Calculated properties

| Compound | System | Method | Remark | Result |
|---|---|---|---|---|
| gaseous PhNO2 | name: nitrobenzene | binary-encounter-Bethe (BEB) theory on G0W0 levels//ωB97X-D3(BJ) | this method missed its lab check | maximum total ionisation cross section by electron impact 17.5 Å² |
| gaseous HfCp(OH)2 | name: (cyclopentadienyl)dihydroxohafnium | binary-encounter-Bethe (BEB) theory on G0W0 levels//ωB97X-D3(BJ) | not checked against measurements | maximum total ionisation cross section by electron impact 21.7 Å²; E(σ_max) for electron-impact ionization 73 eV |
| gaseous PCl2(OiPr) | name: dichloro(isopropoxy)phosphine | binary-encounter-Bethe (BEB) theory on Hartree-Fock orbitals with an ωB97M-V threshold | this method missed its lab check | maximum total ionisation cross section by electron impact 17.7 Å² |
| gaseous CH3Cl | name: chloromethane | binary-encounter-Bethe (BEB) theory on G0W0 levels//ωB97X-D3(BJ) | this method missed its lab check | maximum total ionisation cross section by electron impact 6.65 Å² |
| gaseous ScPhCl2 | name: dichloro(phenyl)scandium | binary-encounter-Bethe (BEB) theory on G0W0 levels//ωB97X-D3(BJ) | not checked against measurements | maximum total ionisation cross section by electron impact 24.2 Å²; E(σ_max) for electron-impact ionization 70 eV |
| gaseous MgCl(OSiMe3) | name: chloro(trimethylsiloxo)magnesium | binary-encounter-Bethe (BEB) theory on Hartree-Fock orbitals with an ωB97M-V threshold | this method missed its lab check | maximum total ionisation cross section by electron impact 19.0 Å² |
| gaseous Ir(C2H4) | name: (ethylene)iridium | binary-encounter-Bethe (BEB) theory on G0W0 levels//ωB97X-D3(BJ) | not checked against measurements | maximum total ionisation cross section by electron impact 14.8 Å²; E(σ_max) for electron-impact ionization 65 eV |
| gaseous BiMe | name: methylbismuth | binary-encounter-Bethe (BEB) theory on Hartree-Fock orbitals with an ωB97M-V threshold | this method missed its lab check | maximum total ionisation cross section by electron impact 8.90 Å² |